With HSE06@PBE, we obtain for ordered Cd0.75Hg0.25Te (P3m1) a computed Eg (direct) of 0.861 eV. In experiments on Cd0.75Hg0.25Te (alloy, F-43m), the optical gap is 1.03 eV (film, electrodeposited, annealed at 300 C, optical absorption). With GW (G₀W₀@PBE), we obtain for cubic SrTiO3 (Pm-3m) (+2% uniaxial strain along [110], other dimensions held) a computed Eg (direct) of 3.558 eV. In experiments on unstrained SrTiO3 (cubic perovskite, Pm-3m), the smallest direct gap is 3.75 eV. With PBEsol, we obtain for ordered Hf0.5Zr0.25Ti0.25O2 (Cm) (-2% biaxial strain in the (010) plane) a computed Eg (direct) of 3.168 eV. With HSEsol, we obtain for a freestanding sheet of SnSSe a computed Eg (direct) of 1.664 eV.